BiTe [Fm-3m], +1.5% biaxial strain in the (001) plane
functional: PBEsol+SOC
density of states within about 0.2 eV of the Fermi energy: 0.570 states/eV per atom
⟨v_F⟩: 10.28 10⁵ m/s

Pb2Te3 [P1]
functional: SevenNet-l3i5 (machine-learned potential)
bulk modulus B_0: 18 GPa

2H-TaS2 [P63/mmc], +2.4% uniaxial strain along [1-100], other dimensions held
functional: optB88-vdW
density of states within about 0.2 eV of the Fermi energy: 0.847 states/eV per atom
strain energy: 7.099 meV per atom
uniaxial stress σ (positive in tension): 4.585 GPa

Co3Pd2Si5 [P4/mmm]
functional: GGA-PBEsol
computed energy gap: 0.00 eV

BeHg2Te3 [Cmc21]
functional: DD-r2SCANH
computed energy gap: 1.06 eV

CsMnNiCl6 [P312]
functional: GGA-PBEsol
V/N: 28.2 Å³/atom

ordered Cd0.8Zn0.2S [R3m], +0.8% (0001) biaxial strain
functional: HSE06 hybrid DFT
computed minimum direct energy gap: 2.221 eV

LuRuZn4 [F-43m]
functional: MS2
formation enthalpy: -0.33 eV atom⁻¹

C6Al2Cl10N2S4 [P-1]
functional: PBEsol+D3(BJ)
remark: doubtful
hole effective mass (harmonic mean over directions): 2.716 m0

In2Sn7 [P-31m]
functional: vdW-DF2
density of states within about 0.2 eV of the Fermi energy: 0.478 states/eV per atom

Cu2MnAlO4 [P-3m1]
functional: CHGNet 0.3.0 (machine-learned potential)
min. optical phonon freq. at Γ (imag. as negative): -524.1 cm⁻¹

ScNiO3 [Pnma], spin-polarized, FM
functional: r2SCAN meta-GGA
largest on-site spin moment: 0.920 Bohr magnetons

WC2 [R-3m], fixed WB2 cell
functional: optB86b-vdW
density of states within about 0.2 eV of the Fermi energy: 0.339 states/eV per atom
⟨v_F⟩: 7.417 10⁵ m/s

SrCaRuH6 [F-43m]
functional: HSE06 hybrid DFT
computed minimum direct energy gap: 3.806 eV

PdCo2AsTe [P21/m]
functional: AM05
density of states within about 0.2 eV of the Fermi energy: 0.519 states/eV per atom

Ge5Si4C3 [Pm]
functional: vdW-DF2
density of states within about 0.4 eV of the Fermi energy: 0.065 states/eV per atom

Ge2Si [I4/mmm], starting prototype: MoSi2
functional: GGA-PBEsol
V/N: 17.4 Å³/atom

CaH2 (calcium dihydride) [Fm-3m], (001)-plane biaxial strain: +1%, cell clamped out of plane
functional: r2SCAN0
computed minimum direct energy gap: 5.240 eV
strain energy: 0.724 meV per atom
mean in-plane normal stress in the tension-positive convention: 1.167 GPa

Co2NiIr2Al5 [P-1]
functional: r2SCAN meta-GGA
V/N: 12.3 Å³/atom

InRuO3 [Pnma]
functional: TM
magnetization M: 0.20 μB per atom

C4Cl3CoO4Pb [R3]
functional: rVV10
Voigt–Reuss–Hill shear modulus: 4.57 GPa
isotropic Young's modulus in the Voigt–Reuss–Hill (VRH) scheme: 12.00 GPa
elastic stiffness c11: 16.52 GPa
elastic stiffness c12: 8.21 GPa
elastic stiffness c13: 5.37 GPa

MgGeIn2O5 [P3m1]
functional: RPA@r2SCAN
formation enthalpy: -1.65 eV atom⁻¹

elemental silicon-V, starting from the P6/mmm structure
functional: r2SCAN+D4
density of states within about 0.4 eV of the Fermi energy: 0.347 states/eV per atom

Ti3Cr2 [I4/mmm]
functional: r2SCAN+rVV10
density of states within about 0.2 eV of the Fermi energy: 1.513 states/eV per atom